optB86b-vdW run on La2Ni4AsPN2 in Amm2 (remark: doubtful: it includes the strain energy of another functional's geometry) finished: energy of mixing ΔE_mix (reference states: LaNi2AsN and LaNi2PN, both in space group Cmcm) = -0.423 meV per atom